w-BN (space group P63mc), (10-10) facet, 8.8 Å film / revPBE / conduction band minimum below the vacuum level: 2.4 eV [observed: BN (cubic, F-43m): electron affinity = -0.3 eV]
Sn2Pb2S3O, 2D form / HSE06@PBE / conduction band minimum below the vacuum level: 2.3 eV
Ge5STe4 (space group Cm), (010) surface, 4.1 Å film / GGA-PBE / conduction band minimum below the vacuum level: 3.9 eV
Au2K2GeSe4 (space group Fddd), (010) facet, 14.0 Å film / GGA-PBE / conduction band minimum below the vacuum level: 3.7 eV
AgO4I (space group I-42m), (110) facet, 14.7 Å film / GGA-PBE / conduction band minimum below the vacuum level: 6.5 eV
ZrSiC2 (space group P63mc), (11-20) facet, 8.2 Å film / HSE06@PBE / conduction band minimum below the vacuum level: 2.4 eV
LiNbO3-type ZnGeO3, (11-20) facet, 5.0 Å film / GGA-PBEsol / conduction band minimum below the vacuum level: 5.2 eV
HgCd2Te3 (space group I-4m2), (100) facet, 7.1 Å film / DFT-LDA / conduction band minimum below the vacuum level: 4.3 eV
SnZrN2Cl2, 2D form / GGA-PBE / conduction band minimum below the vacuum level: 6.0 eV
Bi2OS2 (space group P4/nmm), 2D form, 2 layers / DFT-LDA / conduction band minimum below the vacuum level: 4.6 eV
MoSSe (space group P-3m1), 2D form, 2 layers / r²SCAN / conduction band minimum below the vacuum level: 3.7 eV
CuAgBr2 (space group R3m), (11-20) facet, 6.3 Å film / GGA-PBE / conduction band minimum below the vacuum level: 3.9 eV
Sn3S5Se (space group Cm), sheet, 2 layers / HSE06@PBE (remark: doubtful) / conduction band minimum below the vacuum level: 4.9 eV
β-Ge3N4 (space group P63/m), (0001) surface, 7.8 Å film / DFT-LDA / conduction band minimum below the vacuum level: 5.7 eV
ordered GaSe0.5S0.5 (space group Cm), 2D form, 1 layer / PBE0@PBE / conduction band minimum below the vacuum level: 3.1 eV
Ga3NAs2 (space group Imm2), (100) surface, 3.7 Å film / GGA-PBEsol / conduction band minimum below the vacuum level: 3.6 eV
ordered W0.5Mo0.5SSe (space group Cm), 2D form, 1 layer / HSE06@PBE / conduction band minimum below the vacuum level: 3.4 eV
CsI (space group Fm-3m), (001) surface, 11.4 Å film / DFT-LDA / conduction band minimum below the vacuum level: 1.2 eV [observed: CsI (Pm-3m): electron affinity = 0.1 eV]
baddeleyite TiO2, (010) facet, 4.9 Å film / GGA-PBE / conduction band minimum below the vacuum level: 3.8 eV [observed: TiO2 (rutile, P42/mnm): electron affinity = 4 eV]
KC (space group Immm), (100) facet, 7.0 Å film / PBE+D3 / conduction band minimum below the vacuum level: 0.9 eV
In2Cd2O5 (space group P-3m1), 2D form, 2 layers / HSE06@PBE / conduction band minimum below the vacuum level: 7.1 eV
KO3Br (space group R3m), (11-20) facet, 8.9 Å film / r²SCAN / conduction band minimum below the vacuum level: 2.1 eV
Ge2SbInS5 (space group P3m1), sheet, 1 layer / DFT-LDA (remark: doubtful) / conduction band minimum below the vacuum level: 5.0 eV
SnSSe, sheet / HSEsol / conduction band minimum below the vacuum level: 5.2 eV
In3PAsSb (space group P3m1), (11-20) facet, 8.7 Å film / HSE / conduction band minimum below the vacuum level: 3.7 eV
ordered Sc0.5In0.5N (space group P4/mmm), (110) facet, 11.4 Å film / vdW-DF-cx / conduction band minimum below the vacuum level: 3.9 eV
GeSi5 (space group Imm2), (100) surface, 7.8 Å film, hydrogen-capped / HSE / conduction band minimum below the vacuum level: 3.2 eV
Si2CGe (space group Pmn21), (100) surface, 6.6 Å film / GGA-PBEsol / conduction band minimum below the vacuum level: 4.5 eV
1T-HfSe2 (space group P-3m1), 2D form, 1 layer / GGA-PBE / conduction band minimum below the vacuum level: 4.9 eV
Sc2Ge2S5 (space group P-3m1), sheet, 2 layers / HSE / conduction band minimum below the vacuum level: 4.8 eV
CaC2-II, (010) facet, 4.1 Å film / GGA-PBE / conduction band minimum below the vacuum level: 2.5 eV
ordered Ga0.25Al0.75N (space group Pmn21), (100) facet, 6.3 Å film / GGA-PBE / conduction band minimum below the vacuum level: 3.3 eV